{"formula": "diamond-cubic Ge", "sg": "Fd-3m", "case": "Pd on Ge's site, neutral", "xc": "PBEsol (partly with r2SCAN force constants) + T-matrix", "remark": "not checked against measurements; the change in the bonds probably reaches beyond the atoms calculated; rough, as its electronic state depends on the k-points; the host's gap nearly or wholly closes in this functional; rough, as an atom is too loosely held to be harmonic; the force constants are rough", "lowest resonance frequency of phonon scattering from scattering phase shifts, sharp and broad resonances alike [THz]": 0.57}
{"formula": "α-Ga2O3", "sg": "R-3c", "case": "Cl on O's site, charge +1", "xc": "HSE06 (partly with r2SCAN force constants) + T-matrix", "remark": "not checked against measurements; the defect's scattering is probably a little low; a charged defect's resonance can depend on the cell's size", "lowest resonance frequency of phonon scattering from scattering phase shifts, sharp and broad resonances alike [THz]": 3.3}
{"formula": "zinc-blende BN", "case": "La on the B site (La_B), neutral charge state", "xc": "PBEsol (partly with r2SCAN force constants) + T-matrix", "remark": "not checked against measurements; from a small supercell, whose images affect the defect strongly", "lowest resonance frequency of phonon scattering from scattering phase shifts, sharp and broad resonances alike [THz]": 4.4}
{"formula": "monoclinic HfO2", "sg": "No. 14", "case": "Si on the Hf site (Si_Hf), charge state -2", "xc": "r2SCAN + T-matrix", "remark": "not checked against measurements; the defect's scattering is probably a little low; a charged defect's resonance can depend on the cell's size; the host's anharmonic force constants fit less well than usual", "lowest resonance frequency of phonon scattering from scattering phase shifts, sharp and broad resonances alike [THz]": 4.4}